Task: estimate the r2SCAN result for a neutral gallium-on-rhodium antisite in GaZnCoRh (F-43m) (simulation box of 32 atoms).
Answer: average outward movement of the atoms coordinating the defect site 0.065 Å and displacement d_max of the most displaced host atom 0.095 Å

Task: estimate the PBEsol result for a neutral native carbon interstitial in GaNbTiC (P-6m2) (32-atom supercell, elemental reference states).
Answer: defect formation energy 2.5 eV